AlCo3 (Immm)
functional: DFT-PBE
volume: 11.6 Å³ per atom

Hf6NiSb2 (P-62m), +0.5% biaxial strain in the (0001) plane
functional: DFT-PBEsol
volume: 20.1 Å³ per atom

CoSe (Cmcm), +2% isotropic strain within the (001) plane
functional: DFT-PBE
longest distance from Se to its first shell of neighbours: 2.502 Å
strain normal to the (001) plane: -1.240 %

Ge4TeS3Se4 (P3m1), at the lattice parameters of Pt4TeS3Se4
functional: DFT-PBEsol
density of states within about 0.4 eV of the Fermi level: 0.417 states/eV per atom

Mn2Sc2N3Cl3 (P-6m2)
functional: DFT (r2SCAN)
density of states within about 0.2 eV of the Fermi level: 0.139 states/eV per atom
spin polarisation near the Fermi level: 39.55 %
largest spin moment on one atom: 3.751 μB

PdPt3GeSi3 (Pm)
functional: DFT (r2SCAN)
density of states within about 0.2 eV of the Fermi level: 0.237 states/eV per atom

Mo4SSe3Te4 (P3m1), (0001) biaxial strain, ε_∥ = +1.6%, ε_⊥ = 0
functional: DFT (LDA)
energy relative to the unstrained cell: 7.034 meV/atom
mean in-plane stress, positive in tension: 3.111 GPa

Mo3WO12 (Pm), [010], [100] shear strain component = +0.75%
functional: rev-vdW-DF2
hole mass (harmonic mean over directions): 1.818 m_e
energy relative to the unstrained cell: 0.154 meV/atom
shear stress: 0.517 GPa

Ga5Al3Se6S2 (P3m1)
functional: r2SCAN+D3(BJ)
hole mass (harmonic mean over directions): 0.444 m_e

Mn4H5 (P-42m)
functional: PET-OMat-S (machine-learned potential)
formation energy: 0.04 eV per atom

PtCoRuTa (P4mm)
functional: DFT-PBEsol
remark: doubtful
net magnetic moment: 0.00 μB per atom

Hg3SeTe2 (P-3m1)
functional: DFT-PBEsol
density: 10.07 g/cm³
mean distance to the nearest neighbour: 2.928 Å
lattice constant a: 4.165 Å
lattice constant c: 10.27 Å
mean distance from the Hg site to its 6 nearest neighbours: 2.953 Å

Ta2O5 (Pmm2)
functional: DFT-PBE
formation energy: -2.77 eV per atom
observed: Ta2O5 (phase not stated): formation enthalpy -2020 kJ/mol

Bi4S3Te3 (R3m)
functional: PBE+D3(BJ)
volume: 29.2 Å³ per atom

tetragonal HfSrO3 (I4/mcm), -0.75% isotropic strain within the (001) plane
functional: DFT (LDA)
calculated band gap: 4.17 eV
observed: unstrained HfSrO3 (cubic perovskite, Pm-3m): band gap 6.1 eV

TiSi (R-3m)
functional: DFT (r2SCAN)
volume: 14.9 Å³ per atom

BaSrTi2O6 (P4/mmm), -2.4% biaxial strain in the (100) plane
functional: rigid-ion Morse (force field)
volume: 12.2 Å³ per atom

Al2Ti5C3 MAX phase, [0001] axis strained uniaxially by +0.5%
functional: DFT-PBE
mean transverse strain: -0.079 %

CoV2ScH6 (Amm2)
functional: DFT-PBE
density of states within about 0.2 eV of the Fermi level: 0.549 states/eV per atom

AlTi (R-3m)
functional: WC
remark: doubtful: it includes the strain energy of another functional's geometry
energy relative to the P-6m2 structure: 64.97 meV/atom

MoW3N4 (Pmm2), -0.8% isotropic strain within the (100) plane
functional: PET-MAD-S 1.6 (machine-learned potential)
volume: 10.0 Å³ per atom

TbRe2Fe10 (Immm)
functional: DFT-PBE
formation energy: -0.04 eV per atom

CaLaAl2O6 (Fm-3m)
functional: DFT-PBE
Poisson's ratio (Hill average): 0.269
longitudinal speed of sound in a polycrystal: 7.754 km/s
transverse speed of sound in a polycrystal: 4.356 km/s
elastic Debye temperature: 652.0 K

Co3Ca4F14 (P-62m)
functional: DFT (r2SCAN)
largest spin moment on one atom: 2.740 μB